β-Si<sub>3</sub>N<sub>4</sub> (0001) slab with 6.0 surface NH<sub>2</sub> and 6.0 surface NH per square nanometer, etch step (*N)2(*NH)SiF + H2O(g) → (*N)(*NH)SiF(OH) + *NH (H2O breaking the Si-N back bond (to *N)), 1.50 nm² surface cell by ωB97M-V//r2SCAN+rVV10 (remark: not checked against measurements) => adsorption energy before reaction (negative if bound) -0.42 eV, reaction energy (from the separated reactants to the product) 0.37 eV, reaction energy (from the separated reactants to the product, at the best site found) -0.05 eV